When α-PdCl$_{2}$ (Pnnm, #58) (temperature: 600, doping: 21) is calculated with r2SCAN, the electron transport effective mass at 600 K and a carrier density of 10²¹ cm⁻³ is 1.86 m_0, the complexity factor N$_{v}$*K* for n-type doping of 10²¹ carriers/cm³ at 600 K is 6.2, the peak thermoelectric power factor (PF) for electrons along the most favorable axis at 600 K with a constant relaxation time of 10 fs is 222.2 μW/(cm K²), the hole transport effective mass at 600 K and a carrier density of 10²¹ cm⁻³ is 1.91 m_0, the N$_{v}$*K* at 600 K for a hole density of 10²¹ cm⁻³ is 0.9 and the (S²σ)_max for hole doping along the highest-PF axis (CRTA, τ = 10 fs, T = 600 K) is 19.9 μW/(cm K²).